Simulation summary

## In2GaAlO6 (space group R3), shear strain of +1.5% between the [1-100] and [0001] directions
PBE results
strain-induced change in total energy: 0.545 meV/atom
shear stress σs: 1.014 GPa

## Hf4ZrN5 (space group R-3m), (0001) plane strained biaxially by -1.5%
PET-MAD-S 1.6 (machine-learned potential) results
strain-induced change in total energy: 5.898 meV/atom
average of the two in-plane principal stresses (tension taken as positive): -5.401 GPa

## AlPO4 tridymite (space group P63mc), (0001) plane strained biaxially by +2.4%
PET-OMAD-S (machine-learned potential) results
strain-induced change in total energy: 13.04 meV/atom
average of the two in-plane principal stresses (tension taken as positive): 4.896 GPa

## HfRu2IrO8 (space group C2/m), -1.2% strain applied along the [100] axis
MACE-MPA-0 (machine-learned potential) results
strain-induced change in total energy: 0.455 meV/atom
stress along the uniaxial loading direction (positive for tension): -0.998 GPa